Computed values

formula; system; functional; remark; absolute IR intensity A per cell (E-field perpendicular to the surface) [km/mol]
pristine Cu(111); "band of the bend of CH bonded to two C and Ru (mixed with the C-C stretch of CH bonded to two C and Ru; the highest in wavenumber of 6 such; 2 modes per cell) at the reacting site after the step RuCp2 → Ru(C5H5)* + C5H5*, supercell cross-section 0.9 nm²"; rev-vdW-DF2; "not checked against measurements; the product may have lower forms"; 0.0